First-principles data

With HSEsol, we obtain for Au3GdO6 in C2/c a calculated band gap with spin-orbit coupling of 2.99 eV, a density of 10.48 g/cm³ and an energy above competing phases of -4 meV/atom.